GGA-PBEsol gives LuSc3N4 in P-43m, no. 215 an average electron effective mass of 0.79 m₀. DFT-LDA predicts that PdTeO3 in P21/m has an average electron effective mass of 0.71 m₀. HSE gives Mg2CdZnTe2Se2 in Pmm2, no. 25 an average electron effective mass of 0.17 m₀. GGA-PBEsol predicts that BaLi4As2 in R-3m has an average electron effective mass of 0.39 m₀. HSE gives Ag2PdF3Br in Amm2, no. 38 an average electron effective mass of 0.80 m₀. r²SCAN predicts that MgB2SiO6 in R-3 has an average electron effective mass of 1.25 m₀. r²SCAN predicts that Al5PBi2Sb2 in Imm2, no. 44 has an average electron effective mass of 0.12 m₀. r2SCAN+D3(BJ)-ATM predicts that ordered SnS0.5Se1.5 in C2, no. 5 has an average electron effective mass of 0.26 m₀. r2SCAN+SOC gives CuHg2AlTe4 in I-42m, no. 121 (remark: doubtful: the gap is so narrow that the bands may be inverted) an average electron effective mass of 0.04 m₀. DFT-LDA predicts that KScS2 in P-3m1 has an average electron effective mass of 0.71 m₀. HLE16 predicts that BaMg2S3 in Immm, no. 71 has an average electron effective mass of 0.61 m₀. SCAN predicts that ScGa2AlN4 in P3m1 has an average electron effective mass of 0.24 m₀. r²SCAN predicts that Na2ZnGeSeS3 in Cm has an average electron effective mass of 0.28 m₀. GGA-PBEsol gives BiSbNb2O8 in Cm, no. 8 (remark: doubtful: two programs disagree under PBEsol) an average electron effective mass of 1.22 m₀. GGA-PBEsol predicts that Na2InBiIBr5 in P1 (remark: doubtful) has an average electron effective mass of 0.63 m₀. r²SCAN predicts that Sr2Ag2HfSe5 in C2/m, no. 12 has an average electron effective mass of 0.42 m₀. HSE predicts that CaAlAsO in P6_3mc, no. 186 has an average electron effective mass of 0.30 m₀. AM05 gives ordered Hg0.2Zn0.8S in I-4m2, no. 119 an average electron effective mass of 0.15 m₀. HSE predicts that Cu4SnGeS6 in Cm has an average electron effective mass of 0.17 m₀. WC predicts that CuCNO in P6_3mc, no. 186 has an average electron effective mass of 0.72 m₀. r²SCAN predicts that Cd2MgS2Te in I-4m2 has an average electron effective mass of 0.16 m₀. GGA-PBEsol predicts that Sr2Ca2P2S in I4/mmm has an average electron effective mass of 0.33 m₀. r²SCAN predicts that Ca4Cl5F3 in Pm, no. 6 has an average electron effective mass of 1.05 m₀. HISS predicts that MgHgZn2Se4 in P-4m2, no. 115 has an average electron effective mass of 0.14 m₀.